Computed values

Compound & System & Functional & Remark & ¹⁷O quadrupolar coupling constant C_Q [MHz] & Electric field gradient asymmetry parameter \\
\hline
a-InGaZnO$_4$ & O atom (bonded to 2 In, 1 Ga and 1 Zn; to 1 In, 1 Ga and 1 Zn without the defect; 3.89 Å from the defect) at an O vacancy (charge +2; the missing O was bonded to 2 Ga and 1 Zn; nearest metals Ga at 2.1 Å, Zn at 2.2 Å, Ga at 2.6 Å, Zn at 3.0 Å and In at 3.2 Å) & r2SCAN & such values missed their lab check; a learned potential made the glass & -3.83 & 0.76 \\